Simulation summary

transition-state theory on r²SCAN+rVV10 with RPBE's prefactor predicts that a single adatom of In at a step of type A (square microfacet) on Co(0001) (remark: this method missed its lab check on barriers) has a step-edge diffusion hop rate per path along the lower side of the step at 25 °C of 6.2e+10 s⁻¹.

transition-state theory on PBEsol with r²SCAN+rVV10's prefactor gives a single adatom of Cr at a step of type A (square microfacet) on Al(111) (remark: the same calculation in r2SCAN+rVV10 missed its lab check on barriers) a step-edge diffusion hop rate per path along the lower side of the step at 25 °C of 430000 s⁻¹, a step-edge diffusion hop rate per path along the lower side of the step at 100 °C of 1.1e+07 s⁻¹, a step-edge diffusion hop rate per path along the lower side of the step at 250 °C of 4.3e+08 s⁻¹ and a step-edge diffusion hop rate per path along the lower side of the step at 400 °C of 3.3e+09 s⁻¹.

transition-state theory on PBEsol gives a single adatom of Sn at a step of type A (square microfacet) on Ru(0001) (remark: the same calculation in r2SCAN+rVV10 missed its lab check on barriers) a step-edge diffusion hop rate per path along the lower side of the step at 25 °C of 6300 s⁻¹, a step-edge diffusion hop rate per path along the lower side of the step at 100 °C of 350000 s⁻¹, a step-edge diffusion hop rate per path along the lower side of the step at 250 °C of 3.3e+07 s⁻¹ and a step-edge diffusion hop rate per path along the lower side of the step at 400 °C of 4.2e+08 s⁻¹.

transition-state theory on RPBE with PBEsol's prefactor predicts that Ag/Ti(0001) (single adatom, B step, triangular microfacet) (remark: the same calculation in r2SCAN+rVV10 missed its lab check on barriers) has a step-edge diffusion hop rate per path along the lower side of the step at 25 °C of 2.4e+09 s⁻¹, a step-edge diffusion hop rate per path along the lower side of the step at 100 °C of 8.5e+09 s⁻¹ and a step-edge diffusion hop rate per path along the lower side of the step at 250 °C of 3.5e+10 s⁻¹.

transition-state theory on PBEsol with r²SCAN+rVV10's prefactor predicts that a single adatom of Mn at a step of type A (square microfacet) on Cu(111) (remark: the same calculation in r2SCAN+rVV10 missed its lab check on barriers) has a step-edge diffusion hop rate per path along the lower side of the step at 25 °C of 6.2e+07 s⁻¹, a step-edge diffusion hop rate per path along the lower side of the step at 100 °C of 5.5e+08 s⁻¹, a step-edge diffusion hop rate per path along the lower side of the step at 250 °C of 6.5e+09 s⁻¹ and a step-edge diffusion hop rate per path along the lower side of the step at 400 °C of 2.6e+10 s⁻¹.

transition-state theory on r²SCAN+rVV10 with PBEsol's prefactor predicts that an Au monomer at a close-packed step on Nb(110) (remark: this method missed its lab check on barriers; the program warned about an electronic state; the slab's magnetism may be an artefact) has a step-edge diffusion hop rate per path along the lower side of the step at 25 °C of 220000 s⁻¹, a step-edge diffusion hop rate per path along the lower side of the step at 100 °C of 5.2e+06 s⁻¹, a step-edge diffusion hop rate per path along the lower side of the step at 250 °C of 1.9e+08 s⁻¹ and a step-edge diffusion hop rate per path along the lower side of the step at 400 °C of 1.4e+09 s⁻¹.

transition-state theory on r²SCAN+rVV10 with PBEsol's prefactor predicts that an Al monomer at a close-packed step on Ta(110) (remark: this method missed its lab check on barriers; the slab's magnetism may be an artefact) has a step-edge diffusion hop rate per path along the lower side of the step at 25 °C of 860000 s⁻¹, a step-edge diffusion hop rate per path along the lower side of the step at 100 °C of 1.9e+07 s⁻¹, a step-edge diffusion hop rate per path along the lower side of the step at 250 °C of 6.5e+08 s⁻¹ and a step-edge diffusion hop rate per path along the lower side of the step at 400 °C of 4.6e+09 s⁻¹.

transition-state theory on RPBE with PBEsol's prefactor gives a single Rh adatom at a close-packed step of V(110) (remark: the same calculation in r2SCAN+rVV10 missed its lab check on barriers; the adatom is metastable, as it's lower once it enters or rearranges the surface) a step-edge diffusion hop rate per path along the lower side of the step at 25 °C of 790000 s⁻¹, a step-edge diffusion hop rate per path along the lower side of the step at 100 °C of 1.5e+07 s⁻¹, a step-edge diffusion hop rate per path along the lower side of the step at 250 °C of 4.5e+08 s⁻¹ and a step-edge diffusion hop rate per path along the lower side of the step at 400 °C of 3e+09 s⁻¹.

transition-state theory on r²SCAN+rVV10 predicts that Mn/Mg(0001) (single adatom, B step, triangular microfacet) (remark: this method missed its lab check on barriers) has a step-edge diffusion hop rate per path along the lower side of the step at 25 °C of 2.5e+09 s⁻¹, a step-edge diffusion hop rate per path along the lower side of the step at 100 °C of 9.4e+09 s⁻¹ and a step-edge diffusion hop rate per path along the lower side of the step at 250 °C of 4.3e+10 s⁻¹.

transition-state theory on PBEsol gives Mn/Pt(111) (single adatom, B step, triangular microfacet) (remark: the same calculation in r2SCAN+rVV10 missed its lab check on barriers) a step-edge diffusion hop rate per path along the lower side of the step at 25 °C of 4.1e+06 s⁻¹, a step-edge diffusion hop rate per path along the lower side of the step at 100 °C of 5.9e+07 s⁻¹, a step-edge diffusion hop rate per path along the lower side of the step at 250 °C of 1.2e+09 s⁻¹ and a step-edge diffusion hop rate per path along the lower side of the step at 400 °C of 6.5e+09 s⁻¹.

transition-state theory on r²SCAN+rVV10 gives a Pd monomer at a close-packed step on Mo(110) (remark: this method missed its lab check on barriers; the slab's magnetism may be an artefact) a step-edge diffusion hop rate per path along the lower side of the step at 25 °C of 3.7e+06 s⁻¹, a step-edge diffusion hop rate per path along the lower side of the step at 100 °C of 5.1e+07 s⁻¹, a step-edge diffusion hop rate per path along the lower side of the step at 250 °C of 1e+09 s⁻¹ and a step-edge diffusion hop rate per path along the lower side of the step at 400 °C of 5.5e+09 s⁻¹.

transition-state theory on RPBE with r²SCAN+rVV10's prefactor predicts that a single Fe adatom at an A step (with a square microfacet) of Re(0001) (remark: the same calculation in r2SCAN+rVV10 missed its lab check on barriers) has a step-edge diffusion hop rate per path along the lower side of the step at 25 °C of 8.0 s⁻¹, a step-edge diffusion hop rate per path along the lower side of the step at 100 °C of 1900 s⁻¹, a step-edge diffusion hop rate per path along the lower side of the step at 250 °C of 910000 s⁻¹ and a step-edge diffusion hop rate per path along the lower side of the step at 400 °C of 2.8e+07 s⁻¹.